Within PBEsol + Kubo-Greenwood, randomly located boron interstitial defects (B_i) in Ir (iridium) in Fm-3m (12.0 defects per 100 lattice sites, static lattice, directionally averaged) (remark: not checked against measurements; spin-orbit coupling, which is left out, would probably raise it) is found to have a residual (zero-temperature) resistivity of 21.8 uOhm cm and a concentration-normalised residual resistivity of the defects of 1.8 μΩ cm per % of sites.
Within r2SCAN with semicore states, an O atom (bonded to 1 Ga and 2 Zn at 1.84 to 2.09 Å) in reduced-density amorphous InGaZnO4 (ρ = 5.24 g cm⁻³) (non-defective cell, melt-quench realization 1) (remark: such values missed their lab check; a learned potential made the glass) is found to have an oxygen-17 quadrupolar coupling C_Q of 3.87 MHz.
Within r2SCAN, a Ga atom (neighbours O at 1.83, 1.83, 1.85 and 1.85 Å; nearest metal Ga at 3.04 Å; 4.7 Å from the defect) at an O vacancy holding one H (charge 0; as H on metal; the missing O was bonded to 2 Ga and 1 Zn; nearest metals Ga at 1.6 Å, Ga at 2.0 Å, Zn at 2.2 Å, Ga at 3.3 Å and Ga at 3.5 Å) in amorphous Ga-Zn oxide (Ga:Zn = 1:1) (remark: not checked against measurements; a learned potential made the glass; it may ionize in a larger cell; this method's Ga and In couplings were 30 to 70% too small in two measured radicals; the isotropic part lacks core polarization; this form is never the stable one in HSE06) is found to have a Fermi contact term of the ⁶⁹Ga nucleus of 99.0 MHz, a ⁶⁹Ga hyperfine tensor principal component with the smallest absolute value of 97.0 MHz, a gallium-69 principal hyperfine parameter A of intermediate magnitude of 97.0 MHz and a largest-magnitude principal component of the gallium-69 hyperfine interaction of 103 MHz.
OH adsorbed on fluorinated β-Ga2O3(010), with 2.9 terminal F and 8.7 bridging F per nm² (coverage 0.73 per nm², intact) was studied in rev-vdW-DF2//r2SCAN+rVV10 (remark: not checked against measurements; the surface is metastable, as it has a lower form), where its ΔE_ads (negative means binding) equals -1.35 eV.
Within transition-state theory on rev-vdW-DF2//r2SCAN+rVV10, the reaction O-H* + CoCp2 → O-Co(C5H5)* + CpH (first ligand exchange) on α-cristobalite SiO2(101) with 4.9 single silanols per nm² (1.63 nm² cell) (remark: r2SCAN+rVV10 missed its lab check on barriers; a higher saddle may lie on the way; a spin crossing wasn't calculated; the products lie above the transition state) is found to have a log10 k (s⁻¹) for barrier crossing from the adsorbed state, 100 °C of -2.3, a log10 k (s⁻¹) for barrier crossing from the adsorbed state, 200 °C of 0.8, a log10 k (s⁻¹) for barrier crossing from the adsorbed state, 300 °C of 2.8 and a log10 k (s⁻¹) for barrier crossing from the adsorbed state, 400 °C of 4.2.
Within RPBE, Si-for-Ni substitution at the (101) twin interface in MnP-type NiSi (antisite coverage of 1 atom per 1.01 nm²) (remark: not checked against measurements; the antisite atom relaxes over 1 Å off that site) is found to have a ΔE_seg for the lowest-energy segregation site, bulk NiSi substitutional reference (negative = attractive) of -1.59 eV.
Within r2SCAN + one-dimensional multiphonon theory with HSE06 coupling, P replacing Si in β-silicon nitride in P63/m (total magnetic moment 0 μB for q = -1 and 1 μB for q = -2) (remark: it has rearranged away from the named sites; one charge is never the lowest (negative U); such values missed their lab check badly, and real capture can be far faster) is found to have a σn (direct multiphonon, 300 K, q = -1) of 1.6e-21 cm².
A C atom (in CH3In; bonded to 3 H and In) of reacted InMe3 (split into CH3In (on Ru) and 2 × CH3 (on Ru)) on Ru(0001) (clean surface) (at a coverage of 0.99/nm²) was studied in PBEsol ΔSCF on r2SCAN+rVV10 geometries (remark: its lab check passed, but had no case like this; other products may be lower; the hole is probably overscreened in this small cell; a charge-transfer final state, so the main line may lie higher), where its C 1s BE (vs. EF, one-point calibration to experiment) equals 283.83 eV.
Within HSE06, Be replacing Zr in monoclinic zirconium dioxide in P21/c (chemical potentials referenced to the elemental phases) (remark: a hybrid suits this metal reservoir poorly; not checked against measurements) is found to have a defect formation energy with EF halfway between the VBM and CBM of 5.91 eV, a thermodynamically stable charge state at EF = E_VBM + Eg/2 of -2 e and a formation energy at the VBM for charge state -2 of 11.17 eV.
Silicon-on-tantalum-site plus tantalum monovacancy pair in TaSi2 (tantalum disilicide) in P6222 was studied in RPBE (remark: the same calculation in r2SCAN missed its lab check on diffusion in compounds; a lower path may exist), where its migration barrier in the basal plane equals 4.58 eV, its Ea for diffusion in the a–b plane, formation energy included, stoichiometric material at 300 °C equals 9.10 eV, its basal-plane migration barrier relative to the lowest metastable state on the path equals 4.35 eV, its migration energy along the c axis equals 4.20 eV and its c-axis diffusion activation energy Q, E_f + Em, stoichiometric composition at 300 °C equals 8.72 eV.
gaseous SnH3(SiH3)⁺ (doublet, cation of: trihydrido(silyl)tin) was studied in ωB97X-D3(BJ), where its Sn–H interatomic distance (central atom to ligand) equals 1.683 Å, its Sn–Si interatomic distance equals 2.866 Å, its θ(H–Sn–H) equals 118 degrees and its H–Sn–Si interatomic angle equals 97 degrees.
Within optB88-vdW//rev-vdW-DF2, the H-transfer step from adsorbed CH3CCH to the Rh(211) surface, CH3CCH* → CH2CCH* + H* (remark: not checked against measurements) is found to have an energy change of the surface reaction, each species adsorbed on its own of 0.05 eV.
Within r2SCAN, a Zn atom (bonded to 5 O; 3.24 Å from the defect) at an O vacancy (charge +2; the missing O was bonded to 2 In and 2 Ga; nearest metals In at 2.2 Å, In at 2.5 Å, Ga at 2.5 Å, Ga at 2.6 Å and In at 3.0 Å) in amorphous indium gallium zinc oxide with an atomic ratio of In:Ga:Zn = 2:1:1 (remark: not checked against measurements; a learned potential made the glass; includes a lasting rearrangement of the glass; without the cell's charged background, about 0.2 eV higher per unit of positive charge; with the core hole its sign may differ) is found to have a Zn 1s binding energy shift without final-state effects, relative to the Zn average in the defect-free film of -0.30 eV and an initial-state contribution to the Zn 1s binding energy shift, referenced to the same atom with no defect present of 0.00 eV.
Within ωB97M-V//ωB97X-D3(BJ), gaseous NiF3 (name: nickel trifluoride) (remark: a ground state's spin is unsure; not a one-electron transition, so may not be a spectrum's first strong band) is found to have a ΔE_relax (cation, neutral geometry → cation geometry) of -0.03 eV.
B on Zn's site in wurtzite ZnO in P63mc (charge +1, no free-carrier scattering, 1e20 defects/cm³, averaged over directions) was studied in PBEsol (partly with r2SCAN force constants) + T-matrix and Boltzmann transport (remark: the same calculation in r2SCAN missed its lab check on dopants that give free carriers; the defect's scattering is probably a little low), where its lattice thermal conductivity κL at 200 K equals 52.8 W/m-K, its lattice thermal conductivity κL at 400 K equals 25.6 W/m-K and its lattice thermal conductivity κL at 600 K equals 16.2 W/m-K.
ABC-type thermal ALD of Mo on Mo(110) (A = Mo(C6H6)2, B = HI, C = H2) (doses: 10 Pa for 2 s then 100 Pa for 10 s then 100 Pa for 10 s, with 5 s purges) was studied in a mean-field microkinetic model on optB88-vdW//rev-vdW-DF2 (worse than guessing on published processes) (remark: this model missed its lab check; the model has no sink for the precursor's carbon, so any that stays limits growth; no growth of Mo, with solid C favoured; that may be false, as this functional puts deposition too far uphill; a gap in growth may be false, as a full layer can jam in the model), where its net areal density of Mo atoms added per cycle at 300 °C equals 0.00 atoms/nm².
A Ga atom (bonded to 4 O at 1.82 to 1.87 Å) (the 3rd highest in coupling of 3 such) in amorphous indium gallium oxide with an atomic In:Ga ratio of 1:1 (non-defective cell, melt-quench realization 4) was studied in r2SCAN (remark: such values missed their lab check; a learned potential made the glass), where its ⁷¹Ga NMR quadrupolar coupling parameter C_Q equals 14.6 MHz and its ηQ equals 0.45.
Within r2SCAN, H interstitial in 5:1:6 (In:Ga:Zn) amorphous In-Ga-Zn oxide (total charge -1, r(Ga–H) = 1.59 Å, r(H···O) = 2.44 Å to the nearest O) (remark: a learned potential made the glass; this method's wavenumbers just missed their lab check) is found to have a highest-frequency H vibrational mode (harmonic) of 1769 cm-1 and a H Bader charge of -0.42 e.
Within r2SCAN, Br on O's site in Cu2O in Pn-3m (remark: this charge state isn't settled) is found to have a d_min(Br–Cu), q = +1 of 2.33 Å, a magnitude of the Br displacement from its lattice site for defect charge +1 of 0.84 Å, a d_min(Br–Cu), q = 0 of 2.34 Å and a magnitude of the Br displacement from its lattice site for defect charge 0 of 0.90 Å.
O vacancy (V_O) in an MIM stack of amorphous HfO2 with W(110) electrodes (distance to the outermost electrode plane 7.4 Å, interface 1, in am-HfO2, coordination 3 Hf, sheet density 8.8×10¹³ cm⁻²) was studied in r2SCAN (remark: one site in one model; only metastable here; includes a wider rearrangement of the stack; a lone defect's would differ; not checked against measurements), where its defect formation energy for electrons exchanged with the electrode Fermi level, with respect to O2 molecules equals 5.99 eV, its energy change on transferring O from this site to an interstitial site within the gate metal (negative if favorable) equals 6.16 eV and its energy to move O from this site to the nearer interface (negative if favorable) equals 1.48 eV.
Within scalar-relativistic r2SCAN, an isolated neutral Os–Au atom pair (most stable electronic state found within the spin-unrestricted approach) is found to have an expectation value of the S² operator with the atoms 1.6 Å apart of 3.77, an expectation value of the S² operator with the atoms 1.8 Å apart of 3.79, an expectation value of the S² operator with the atoms 2 Å apart of 8.78, an expectation value of the S² operator with the atoms 2.2 Å apart of 8.78 and an expectation value of the S² operator with the atoms 2.4 Å apart of 8.78.
An unsupported (111) film with a thickness of 1.81 nm, made of RuAl (ruthenium aluminide) in Pm-3m (21 atomic planes, top and bottom surfaces terminated by aluminum) was studied in PBEsol on rescaled r2SCAN geometries (remark: this method missed its lab check on elements' work functions), where its work function equals 4.53 eV.
Within r2SCAN+rVV10, the reaction Zn* + 2 Cl* + Hacac(g) → Zn vacancy + ZnCl(acac)(g) + HCl(g) at a top Zn atom (originally bonded to 4 Cl) on ZnCl2(100) (δ polymorph) (lateral cell area of 1.82 nm²) (remark: this method missed its lab check on which materials etch) is found to have an overall reaction energy, normalised to the number of atoms removed of 2.65 eV.
the product complex of the gas-phase silylation Ni(CH2CHCH2)Cp + SiH2Cl2 → Ni(SiHCl2)Cp + CH3CHCH2 (spin multiplicity 1) was studied in ωB97M-V//ωB97X-D3(BJ) (remark: not checked against measurements), where its 298 K enthalpy referenced to the isolated reactants equals -91.8 kJ/mol.
silicon-doped o-HfO2 (Pbcn), dopant content 6.25% of cation sites (coherent with the (001) plane of the polar phase at 0% biaxial strain, in its own most stable orientation, one SQS supercell (Hf30Si2O64)) was studied in r2SCAN+rVV10, where its cell volume per cation equals 36.22 Å3 and its mean of the two in-plane normal stresses (positive in tension) equals 9.2 GPa.
the gas-phase reaction V(NMe2)4 → V(NMe2)3 + NMe2 was studied in a collision-limit estimate on PBE0-D3(BJ) (remark: not checked against measurements), where its log10(k∞,max/s⁻¹) at 200 °C equals -10.0, its log10(k∞,max/s⁻¹) at 300 °C equals -4.7 and its log10(k∞,max/s⁻¹) at 400 °C equals -0.9.
gaseous SiF2(NiPr2) (name: (diisopropylamido)difluorosilicon) was studied in B2GP-PLYP-D3(BJ)//ωB97X-D3(BJ) (remark: not checked against measurements), where its vertical IP equals 7.78 eV, its first adiabatic ionization energy equals 6.77 eV, its vertical EA equals 0.71 eV, its AEA equals 1.64 eV and its vertical detachment energy (VDE) of the anion equals 2.50 eV.
Within ωB97M-V//ωB97X-D3(BJ), the gas-phase dissociative ionization e⁻ + MnF3 → MnF2 + F⁺ + 2 e⁻ (remark: not checked against measurements) is found to have a 0 K thermochemical limit for the reaction of 20.58 eV.
MgCp2 adsorbed on bare Pt(111) (coverage 0.94 per nm², intact) was studied in r2SCAN+rVV10 (remark: partly dissociated, with a bond stretched by over 18%), where its surface distortion energy equals 0.29 eV, its E_def(adsorbate) equals 3.79 eV, its interaction energy of the deformed adsorbate and surface equals -6.64 eV and its nonlocal correlation contribution to the adsorption energy (dispersion) equals -0.94 eV.
An In atom (bonded to 5 O and 1 H; to 5 O without the defect; 1.96 Å from the defect) at interstitial H (charge -1; as H on metal; nearest metals In at 2.0 Å, In at 2.0 Å, Zn at 2.8 Å, In at 2.9 Å and In at 3.8 Å) in amorphous indium zinc oxide with an atomic In:Zn ratio of 1:1 was studied in r2SCAN (remark: such values missed their lab check, which had only other elements; a learned potential made the glass; usually not the lowest form at this charge), where its C_Q (e²qQ/h) of ¹¹⁵In equals 236 MHz and its ηQ equals 0.77.
Within transition-state theory on r2SCAN+rVV10, the reaction HfCp(NMe2)3 → Hf(C5H5)(NMe2)2* + NMe2* (HfCp(NMe2)3 = (cyclopentadienyl)tris(dimethylamido)hafnium) at a full inhibitor layer of acetic acid (bound by AcOH → C2H3O2* + ½ H2; 6.7 per nm²), less one molecule per cell, on bare Cu(111) (1.48 nm² cell, gas at 10 Pa) (remark: not checked against measurements; a surface atom is drawn up, over an unknown barrier; from a constrained structure, not a true saddle; the inhibitors move aside, over an unknown barrier; with estimated vibrations) is found to have a log10 of the frequency factor for reaction of the adsorbed molecule in s⁻¹ at 250 °C of 9.8 and a base-10 logarithm of the unimolecular rate constant from the adsorbed state in s⁻¹ at 250 °C of -2.1.
Within r2SCAN+rVV10//rev-vdW-DF2, CH2NH2* dissociation to CH2NH* + H* on the CoSi2(110) surface exposing both Co and Si (remark: the same calculation in rev-vdW-DF2 missed its lab check) is found to have a barrier height from the adsorbed reactant to the transition state of 0.87 eV.